Simulation summary

BiSbSeTe2 (Cm) was studied in PET-MAD-S 1.6 (machine-learned potential), where its energy of formation equals -0.27 eV/atom.
The As_S defect (next to 1 Cd and 3 Zn) in Zn2CdS3 (P3m1) (8.33% As doping) was studied in mBJ, where its net spin moment of the cell equals 1 μB and its largest spin moment on one atom equals 0.336 μB.
Within PBE0, GeScBiTe4 (I-4m2) (remark: doubtful: it includes the strain energy of another functional's geometry) is found to have an energy of mixing from GeSc2Te4 and GeBi2Te4 in the I-4m2 structure of 24.03 meV/atom.
Within SevenNet-0 (machine-learned potential), YInGeMoS8 (I-4m2) is found to have an energy of formation of -0.57 eV/atom.
The Al_Si defect (site 3 of 4) in GeSi2C3 (P3m1) (6.25% Al doping) was studied in GGA-PBE, where its lattice constant a equals 3.158 Å, its lattice constant c equals 15.55 Å, its mean distance from the doped site to its 4 nearest neighbours equals 1.997 Å and its change in volume per atom equals 0.689 %.
Within GGA-PBE, the (11-20) face of ordered Na1.5Li1.5Sb (P3m1) (film 5.1 angstroms in thickness) is found to have a mean distance to the nearest neighbour of 2.827 Å, a distance between the film's outermost nuclei of 3.554 Å and a shortest distance between two atoms of 2.668 Å.
Within TPSS, a neutral O vacancy (next to 1 Hf and 2 Sn) in HfSnO4 (Cmmm) (24-atom cell, from the pure elements) (remark: doubtful: it includes the strain energy of another functional's geometry) is found to have a defect formation energy of 4.35 eV.
The P_i⁰ defect in ordered Al0.25In0.75P (P-43m) (32 atoms per supercell) was studied in mBJ, where its net spin moment of the cell equals 1 μB and its largest spin moment on one atom equals 0.281 μB.
Cr substituting for Ge in GeSi2N4 (Cc) (1 in 4) was studied in HSEsol, where its calculated widest gap near the Fermi level equals 2.504 eV, its calculated gap between filled and empty levels equals 2.504 eV, its net spin moment of the cell equals 2 μB and its largest spin moment on one atom equals 1.908 μB.
Within GGA-PBEsol, the (010) surface of CoB4 (Pnnm) (8.0 Å film) is found to have a mean distance to the nearest neighbour of 1.752 Å, a distance between the film's outermost nuclei of 7.270 Å and a shortest distance between two atoms of 1.670 Å.
Al3NiCoRh (Immm) was studied in GGA-PBEsol, where its net moment equals 0.09 μB/atom.
The (100) face of SnHfSr2O6 (I4/m) (film 8.7 angstroms in thickness) was studied in SevenNet-0+D3(BJ) (machine-learned potential), where its surface energy equals 1.43 J/m2.
Within GGA-PBEsol, the (110) face of CsCl-type RuAl (film 8.5 angstroms in thickness) is found to have a density of states within about 0.2 eV of the Fermi level of 0.875 states/eV per atom.
Within GGA-PBEsol, the (100) surface of CuBiOTe (P4/nmm) (6.0 Å film) is found to have a surface energy of 0.48 J/m2.
The Ni_Cu defect in Al2CuSiN4 (P-6m2) (1 out of 4) was studied in GGA-PBE (remark: doubtful), where its density of states within about 0.4 eV of the Fermi level equals 0.203 states/eV per atom.
Within GGA-PBE, AlGaSbAs (Pm) (remark: doubtful: the gap is so narrow that the bands may be crossed or inverted) is found to have a calculated band gap of 0.10 eV.
The (100) face of 2H AlCu3 martensite (film 8.5 angstroms in thickness) was studied in r²SCAN (remark: doubtful: it includes the strain energy of another functional's geometry), where its surface energy equals 1.53 J/m2.
The (11-20) face of Bi2SnMg (R3m) (film 4.8 angstroms in thickness) was studied in GGA-PBE, where its surface energy equals 0.27 J/m2.
Within MACE-MPA-0 (machine-learned potential), the O_i⁰ defect in ZnSiN2 (zinc silicon nitride) (R3m) (28-atom cell, μi = μi(pure element)) is found to have a defect formation energy of -0.76 eV.
Within WC, the (111) surface of Fe3Ge (Pm-3m) (10.5 Å film) is found to have a net moment of 1.67 μB/atom.
The V_S⁰ defect (site 3 of 3) in Ti3LiS6 (P-3m1) (40-atom cell, μi = μi(pure element)) was studied in optB88-vdW (remark: doubtful: it includes the strain energy of another functional's geometry), where its defect formation energy equals 3.97 eV.
Measurements on SiO2 (amorphous) find an electron affinity of 0.9 eV (300 K, approximate). The (001) face of alpha-cristobalite silicon(IV) oxide (P43212) (film 7.0 angstroms in thickness) was studied in PBE+D3(BJ), where its electron affinity equals 4.57 eV.
GaLaSb2 (C2221) was studied in PET-OMat-S (machine-learned potential), where its volume equals 28.2 Å³/atom.
Within DFT-LDA, the (11-20) face of AlNiMn (P63/mmc) (film 4.1 angstroms in thickness) is found to have a net moment of 1.15 μB/atom.
ZnCdHfSnO6 (R3) was studied in GGA-PBEsol, where its mean electron mass equals 0.28 m_e.
The (010) face of ordered NbAs0.5P0.5 (Imm2) (film 5.1 angstroms in thickness) was studied in PBE+rVV10L, where its density of states within about 0.2 eV of the Fermi level equals 0.981 states/eV per atom.
Au3Ag2Sr (Cmmm) was studied in GGA-PBE, where its density of states within about 0.4 eV of the Fermi level equals 0.359 states/eV per atom and its energy of mixing from SrAg5 and SrAu5 in the P6/mmm structure equals -44.40 meV/atom.
A nanosheet of In2Sb2Te3Se3 was studied in GGA-PBE (remark: doubtful), where its ionization energy equals 5.18 eV.
Within PET-OMat-S (machine-learned potential), a neutral C interstitial in Sn2Si4C3Ge3 (Pmm2) (24-atom cell, from the pure elements) is found to have a defect formation energy of 2.11 eV.
A (111)-cut slab of CuAu3 (around 9 angstroms thick, outermost gold swapped out for mercury) was studied in optB86b-vdW (remark: doubtful), where its density of states within about 0.2 eV of the Fermi level equals 0.244 states/eV per atom.
SnGe (Pmma) was studied in GGA-PBE, where its density of states within about 0.4 eV of the Fermi level equals 0.133 states/eV per atom.
Within optB88-vdW, the (110) face of zinc-blende Si0.5Ge0.5 (11.8 Å film with H-terminated surfaces) (remark: doubtful: it includes the strain energy of another functional's geometry) is found to have a surface energy relative to the bulk and H2 molecules of 0.267 J/m².